Calculated properties

Ni4SnSiO8 (F-43m) | r²SCAN+rVV10 | calculated band gap 1.84 eV
Zr₂Na₄Se₃S₃ (Cm) | PBEsol (remark: without LO-TO splitting) | maximum zone-center phonon frequency (no LO-TO splitting) 404 cm⁻¹
MoNb₄Ta (Cmmm) | PBEsol | average DOS within approximately ±0.4 eV of the Fermi level 1.178 states/eV per atom | G_H 36.41 GPa | Hill-averaged Young's modulus 103.0 GPa | largest normal-mode wavenumber at the simulation cell's Brillouin-zone center 236.0 cm⁻¹ | excess enthalpy over a mechanical mixture of Cmmm Nb₅Mo and Cmmm Ta₅Mo -8.647 meV atom⁻¹ | polycrystalline Poisson's ratio ν (Hill average) 0.414
Ge₄C (R3m) | optPBE-vdW | average DOS within approximately ±0.2 eV of the Fermi level 0.115 states/eV per atom
Ti₂W₂S₇Se (P3m1), +3% (0001) biaxial strain, out-of-plane dimension fixed | HSEsol | average DOS within approximately ±0.4 eV of the Fermi level 0.212 states/eV per atom
Ga3AlSb4 (P-4m2) | PBEsol (remark: without LO-TO splitting) | maximum zone-center phonon frequency (no LO-TO splitting) 328 cm⁻¹
YAgS2 (P-3m1), on the lattice of YAgSe2 | PBEsol | lowest ω_opt(Γ) (< 0 if imaginary) -51.56 cm⁻¹ | relative permittivity ε_r (electronic contribution, averaged over directions) 8.293 | polarization-averaged long-wavelength refractive index 2.880 | optical birefringence (extraordinary minus ordinary) -0.035
Ta2NbMo3 (R-3m) | HSEsol+SOC | calculated band gap 0.00 eV